[transition-state theory on ωB97M-V//r²SCAN+rVV10] amorphous Si3N4 with 4.3×10¹⁴ cm⁻² NH2 and 4.3×10¹⁴ cm⁻² NH, reaction [C4H11O3Si]* + Ru(tmm)(CO)3 → [C4H11O3Si]Ru(tmm)(CO)2* + CO (Ru(tmm)(CO)3 = tricarbonyl(trimethylenemethane)ruthenium) at a full inhibitor layer of butyltrihydroxysilane (bound by Si(nBu)(OH)3 + NH2* → SiC4H11O3* + NH3; 3.4 per nm²), less one molecule per cell,, 1.16 nm² cell, gas at 10 Pa (remark: not checked against measurements; its edge-sharing tetrahedra may be unusually reactive; one patch of a glass that a learned potential made; the reference layer relaxed to a lower form; the slab has a lower form; with estimated vibrations): log10 of the net rate per site in s⁻¹ at 150 °C, ignoring competing reactions = -12.7, log10 of the net rate per site in s⁻¹ at 250 °C, ignoring competing reactions = -10.3, log10 of the net rate per site in s⁻¹ at 350 °C, ignoring competing reactions = -8.7
[transition-state theory on HSE06-D3(BJ)//r²SCAN+rVV10] amorphous SiO2 surface bearing 4.1 OH groups per nm², reaction nPrCOOH → C4H7O2* + H* (by O-H scission, opening one of the surface's Si-O bonds; nPrCOOH = butanoic acid), 1.45 nm² cell, gas at 10 Pa (remark: r2SCAN+rVV10 missed its lab check on sticking probabilities; one patch of a glass that a learned potential made; the product can fall back, so it assumes a further step that takes 1 s; the slab has a lower form; with estimated vibrations): log10 of the net rate per site in s⁻¹ at 150 °C, ignoring competing reactions = -6.9, log10 of the net rate per site in s⁻¹ at 250 °C, ignoring competing reactions = -7.7, log10 of the net rate per site in s⁻¹ at 350 °C, ignoring competing reactions = -8.8, log10 of the net rate per site in s⁻¹ at 450 °C, ignoring competing reactions = -9.6
[transition-state theory on optB88-vdW//r²SCAN+rVV10] bare W(110), reaction HfCl4 → HfCl3* + Cl* at a full inhibitor layer of butylamine (bound by BuNH2 → C4H10N* + ½ H2; 6.1 per nm²), less one molecule per cell,, 1.48 nm² cell, gas at 10 Pa (remark: not checked against measurements; from a constrained structure, not a true saddle; the inhibitors move aside, over an unknown barrier; the product can fall back, so it assumes a further step that takes 1 s; the top may be a constrained point on the way into the layer; with estimated vibrations): log10 of the net rate per site in s⁻¹ at 150 °C, ignoring competing reactions = -21.2, log10 of the net rate per site in s⁻¹ at 250 °C, ignoring competing reactions = -19.6, log10 of the net rate per site in s⁻¹ at 350 °C, ignoring competing reactions = -18.7
[transition-state theory on r²SCAN+rVV10] bare Ru(0001), reaction [C4H11O3P]* + Ru(dmbd)(CO)3 → [C4H11O3P]Ru(dmbd)(CO)2* + CO (Ru(dmbd)(CO)3 = tricarbonyl(2,3-dimethylbutadiene)ruthenium) at a full inhibitor layer of butylphosphonic acid (bound by BuPO3H2 → PC4H10O3* + ½ H2; 5.7 per nm²), 1.57 nm² cell, gas at 10 Pa (remark: not checked against measurements; from a constrained structure, not a true saddle; the final products' energy is unknown; the reference layer relaxed to a lower form; with estimated vibrations): log10 of the net rate per site in s⁻¹ at 150 °C, ignoring competing reactions = -81.1, log10 of the net rate per site in s⁻¹ at 250 °C, ignoring competing reactions = -66.2, log10 of the net rate per site in s⁻¹ at 350 °C, ignoring competing reactions = -56.0